Computed values

compound; space group; functional; remark; energy of mixing from Sr2AgPdAu8 and Sr2AgPdNi8 in the P-6m2 structure [meV/atom]
Sr2AgPdNi2Au6; No. 5; BEEF-vdW; doubtful: it includes the strain energy of another functional's geometry; -11.34